Calculations on GeO₂ (germanium(IV) oxide) (No. 119) (calculated at 600 K) with r²SCAN yield a wavenumber below which vibrational modes carry 90% of the heat current of 163 cm⁻¹.
With r²SCAN, we obtain for 193Ir Mössbauer spectroscopy of Sr₃CdIrO₆ (No. 167) an Ir quadrupole splitting of -4.23 mm/s, a main component Vzz of the EFG tensor at Ir of -27.3 ×10²¹ V/m² and a ηQ(Ir) of 0.16.
With DD-RSH-CAM, we obtain for O-site N in Ag₂MgGeO₄ (No. 82) a (0/-1) defect level above the top of the valence band of 2.73 eV and a (0/-1) defect level below the bottom of the conduction band of 0.68 eV.
With r2SCAN with HSE06 band edges, we obtain for W-site Nb in scheelite-type barium tungsten oxide (defect formation energy minimized over growth conditions) a defect formation energy at mid-gap of 0.59 eV.